| compound | space group | system | method | remark | total magnetization of the cell [Bohr magnetons] | largest single-site spin moment (m_max) [Bohr magnetons] |
|---|---|---|---|---|---|---|
| Ga₅In₂As₆Sb | #44 | neutral arsenic vacancy (site 6 of 6), 28-atom simulation cell | r²SCAN | doubtful | 0.406 | 0.045 |
| double perovskite Sr2AlTaO6 | Fm-3m | Cr substituting for Ta, 1 in 4 | GGA-PBEsol | - | 1 | 0.882 |
| BaZrSiO5 | C2/c | neutral Zr vacancy, 32-atom cell | PBEsol+SOC | doubtful: the run may have ended in a false, metastable or unconverged electronic or spin state | 0.005 | 0.002 |
| In7GaAs6Sb2 | Pm | neutral In vacancy (site 2 of 7), 32-atom cell | DFT-LDA | doubtful | 0.000 | 0.000 |